Simulation summary

| formula | symmetry | functional | refractive index perpendicular to the c axis at 589 nm | n (E ∥ c, λ = 589 nm) |
|---|---|---|---|---|
| KBi4F13 | I-4, tetragonal | r²SCAN shifted to the HSE06 gap+SOC | 1.81 | 1.82 |
| CsHg(NO3)Cl2 | P63/mmc, hexagonal | r²SCAN shifted to the HSE06 gap | 1.70 | 1.76 |